DFT results

4H-SiC, substitutional H impurity at the C site (H_C), 4H, [H_C(k)] = 1×10²⁰ cm⁻³, q = +1, H relaxed off-site, electron–phonon scattering not included, isotropic average
functional: HSE06 (partly with r²SCAN force constants) + T-matrix and Boltzmann transport
remark: the same calculation in r2SCAN missed its lab check on dopants that give free carriers; the defect's scattering is probably a little low; from a small supercell, whose images affect the defect strongly; rough, as an atom is too loosely held to be harmonic
κ_lat at 300 K with boundary scattering (L = 20 nm): 23.8 W m⁻¹ K⁻¹
κ_lat at 300 K with boundary scattering (L = 100 nm): 45.8 W m⁻¹ K⁻¹
κ_lat at 300 K with boundary scattering (L = 1000 nm): 66.9 W m⁻¹ K⁻¹